## monoclinic CsTlCu2Br2Cl2 in C2, no. 5
r2SCAN meta-GGA results
hole conductivity effective mass (directional harmonic mean): 2.516 mₑ
frequency of the highest optical mode at Γ in the computed cell: 379.3 cm^-1
energy relative to the composition-weighted average of CsTlCu2Cl4 and CsTlCu2Br4 in their I222 forms: 2.8 meV/atom

## tetragonal Ga2CS in I-42d, no. 122
DFT-LDA results
hole conductivity effective mass (directional harmonic mean): 0.332 mₑ

## trigonal ZrSn3S7Se in P3m1, no. 156
rVV10 results
hole conductivity effective mass (directional harmonic mean): 0.562 mₑ
shear modulus (VRH average): 21.07 GPa
VRH-averaged elastic modulus E: 53.05 GPa
C11: 116.4 GPa
C12: 31.26 GPa

## tetragonal CaBeSe2 in I-42d, no. 122
DFT (PBEsol) results
hole conductivity effective mass (directional harmonic mean): 0.397 mₑ

## rhombohedral Sr3Bi2Se6 in R-3m, no. 166
TASK results
hole conductivity effective mass (directional harmonic mean): 0.695 mₑ

## tetragonal Ba4H4At3Cl in I4mm, no. 107
DFT (PBEsol) results
hole conductivity effective mass (directional harmonic mean): 0.678 mₑ
shear modulus (VRH average): 13.52 GPa
VRH-averaged elastic modulus E: 34.20 GPa
frequency of the highest optical mode at Γ in the computed cell: 910.8 cm^-1
energy relative to the composition-weighted average of BaHAt and BaHCl in their P4/nmm forms: 25.14 meV/atom
Poisson's ratio (Voigt–Reuss–Hill average): 0.265

## tetragonal CsRb3S2 in P-4m2, no. 115
vdW-DF results
hole conductivity effective mass (directional harmonic mean): 2.551 mₑ

## CsCu2BiCl6 in R-3
DFT (PBEsol) results
remark: doubtful
hole conductivity effective mass (directional harmonic mean): 2.617 mₑ